Calculated properties

1. Ti5WCo4 in No. 123, (101) surface plane, 11.8 Å thick layer: DFT (r2SCAN) ⟨dNN⟩ 2.485 Å, distance between the top and bottom atomic planes of the slab 11.20 Å, shortest interatomic distance d_min 2.352 Å
2. MgCd2SSe2 in No. 71, (001) surface plane, 11.7 Å thick layer: hybrid DFT (HSE06) ⟨dNN⟩ 2.660 Å, distance between the top and bottom atomic planes of the slab 9.907 Å, shortest interatomic distance d_min 2.574 Å
3. GaSe2 in No. 2, two-dimensional crystal, 1 ML: HSE06+D3 ⟨dNN⟩ 2.377 Å, thickness between the outermost atoms 2.972 Å, cell parameter a 3.839 Å, b 7.814 Å
4. CsRbLa2O4 in P-6m2, (11-20) surface, 5.6 Å film: hybrid DFT (HSE06) ⟨dNN⟩ 2.414 Å, distance between the top and bottom atomic planes of the slab 5.369 Å, shortest interatomic distance d_min 2.263 Å
5. TiTa2Ge2 in No. 127, (100) surface plane, 13.4 Å thick layer: DFT (r2SCAN) ⟨dNN⟩ 2.601 Å, distance between the top and bottom atomic planes of the slab 12.19 Å, shortest interatomic distance d_min 2.570 Å
6. Ta4CoP in No. 124, (101) surface plane, 3.8 Å thick layer: DFT (r2SCAN) ⟨dNN⟩ 2.499 Å, distance between the top and bottom atomic planes of the slab 2.683 Å, shortest interatomic distance d_min 2.313 Å
7. chalcopyrite CdSiP2, (110) surface plane, 14.0 Å thick layer: hybrid DFT (HSE06) ⟨dNN⟩ 2.306 Å, distance between the top and bottom atomic planes of the slab 13.05 Å, shortest interatomic distance d_min 2.129 Å
8. TaCo4Ga3 in No. 139, (100) surface plane, 4.1 Å thick layer: DFT (r2SCAN) ⟨dNN⟩ 2.451 Å, distance between the top and bottom atomic planes of the slab 2.654 Å, shortest interatomic distance d_min 2.441 Å
9. Ca5Ga in No. 123, (110) surface plane, 5.3 Å thick layer: DFT (r2SCAN) ⟨dNN⟩ 3.417 Å, distance between the top and bottom atomic planes of the slab 2.662 Å, shortest interatomic distance d_min 3.062 Å
10. KTe in No. 194, (11-20) surface plane, 11.1 Å thick layer: hybrid DFT (HSE06) ⟨dNN⟩ 3.126 Å, distance between the top and bottom atomic planes of the slab 8.445 Å, shortest interatomic distance d_min 2.793 Å
11. Ti2Mo in No. 139, (001) surface plane, 18.9 Å thick layer: DFT (r2SCAN) ⟨dNN⟩ 2.682 Å, distance between the top and bottom atomic planes of the slab 17.06 Å, shortest interatomic distance d_min 2.651 Å
12. Au5AgZn4 in P4/mmm, (110) surface, 6.4 Å film: DFT (r2SCAN) ⟨dNN⟩ 2.668 Å, distance between the top and bottom atomic planes of the slab 5.044 Å, shortest interatomic distance d_min 2.601 Å
13. LaSc2Ni in No. 123, (110) surface plane, 4.6 Å thick layer: DFT (r2SCAN) ⟨dNN⟩ 2.604 Å, distance between the top and bottom atomic planes of the slab 2.228 Å, shortest interatomic distance d_min 2.447 Å
14. Rb2NiBr4Cl2 in No. 139, (101) surface plane, 17.3 Å thick layer: DFT (r2SCAN) ⟨dNN⟩ 2.586 Å, distance between the top and bottom atomic planes of the slab 14.65 Å, shortest interatomic distance d_min 2.225 Å
15. SrRuFeO6 in No. 149, (11-20) surface plane, 7.6 Å thick layer: DFT (r2SCAN) ⟨dNN⟩ 1.865 Å, distance between the top and bottom atomic planes of the slab 7.504 Å, shortest interatomic distance d_min 1.659 Å
16. BaAgVTe3 in No. 11, (100) surface plane, 7.8 Å thick layer: DFT (r2SCAN) ⟨dNN⟩ 2.829 Å, distance between the top and bottom atomic planes of the slab 6.502 Å, shortest interatomic distance d_min 2.706 Å
17. FeGeO3 clinopyroxene in C2/c, (001) surface, 10.0 Å film: DFT (r2SCAN) ⟨dNN⟩ 1.791 Å, distance between the top and bottom atomic planes of the slab 9.014 Å, shortest interatomic distance d_min 1.710 Å
18. Hf2RhAu3 in No. 99, (110) surface plane, 4.9 Å thick layer: DFT (r2SCAN) ⟨dNN⟩ 2.688 Å, distance between the top and bottom atomic planes of the slab 2.751 Å, shortest interatomic distance d_min 2.513 Å
19. W3MoC4 in Imm2, (100) surface, 7.2 Å film: DFT (r2SCAN) ⟨dNN⟩ 2.115 Å, distance between the top and bottom atomic planes of the slab 5.639 Å, shortest interatomic distance d_min 2.034 Å
20. VWRu, (100) film, about 8 Å thick, with Os for the outermost Ru: DFT-PBEsol ⟨dNN⟩ 2.471 Å, thickness between the outermost atoms 5.952 Å, minimum distance d_min from a substitution site to any atom in the rest of the slab 2.405 Å
21. ZrTiO4 in P-421m, (100) surface, 9.4 Å film: DFT-PBEsol ⟨dNN⟩ 1.892 Å, distance between the top and bottom atomic planes of the slab 9.130 Å, shortest interatomic distance d_min 1.813 Å
22. InAl4P2As3 in No. 44, (100) surface plane, 6.0 Å thick layer: hybrid DFT (HSE06) ⟨dNN⟩ 2.422 Å, distance between the top and bottom atomic planes of the slab 4.721 Å, shortest interatomic distance d_min 2.349 Å
23. AgCuNiSn in No. 40, (010) surface plane, 13.4 Å thick layer: DFT (r2SCAN) ⟨dNN⟩ 2.572 Å, distance between the top and bottom atomic planes of the slab 12.01 Å, shortest interatomic distance d_min 2.520 Å
24. NbSn2S6 in No. 162, two-dimensional crystal, 2-layer stack: r2SCAN+D3(BJ) ⟨dNN⟩ 2.467 Å, thickness between the outermost atoms 8.720 Å, average interlayer spacing 5.868 Å
25. MgZrSb, film with its surfaces parallel to the (100) planes, thickness ≈ 11 Å, indices referred to the ordered cell, Cd substituted for the outermost Mg: DFT-PBEsol ⟨dNN⟩ 2.929 Å, thickness between the outermost atoms 8.946 Å, minimum distance d_min from a substitution site to any atom in the rest of the slab 3.039 Å
26. Ta2AlO6 in No. 136, (001) surface plane, 8.9 Å thick layer: DFT (r2SCAN) ⟨dNN⟩ 1.887 Å, distance between the top and bottom atomic planes of the slab 7.674 Å, shortest interatomic distance d_min 1.831 Å
27. Ti3Rh4Au in R-3m, (10-10) surface, 6.3 Å film: DFT (r2SCAN) ⟨dNN⟩ 2.487 Å, distance between the top and bottom atomic planes of the slab 5.357 Å, shortest interatomic distance d_min 2.293 Å
28. IrRh3 in I4/mmm, (100) surface, 9.5 Å film: DFT (r2SCAN) ⟨dNN⟩ 2.626 Å, distance between the top and bottom atomic planes of the slab 7.525 Å, shortest interatomic distance d_min 2.601 Å
29. LaZnAs2 in P4/nmm, (100) surface, 8.1 Å film: DFT (r2SCAN) ⟨dNN⟩ 2.631 Å, distance between the top and bottom atomic planes of the slab 7.167 Å, shortest interatomic distance d_min 2.435 Å
30. Ir6Al2B, film with its surfaces parallel to the (111) planes, thickness ≈ 9 Å, indices referred to the ordered cell, Ga substituted for the outermost Al: DFT-PBEsol ⟨dNN⟩ 2.183 Å, thickness between the outermost atoms 6.947 Å, minimum distance d_min from a substitution site to any atom in the rest of the slab 2.780 Å
31. CdZn4SeTe4 in R3m, (11-20) surface, 4.3 Å film: hybrid DFT (HSE06) ⟨dNN⟩ 2.545 Å, distance between the top and bottom atomic planes of the slab 3.049 Å, shortest interatomic distance d_min 2.388 Å
32. Tl2O in No. 166, two-dimensional crystal, 1 ML: rev-vdW-DF2 ⟨dNN⟩ 2.551 Å, thickness between the outermost atoms 3.057 Å, cell parameter a 3.538 Å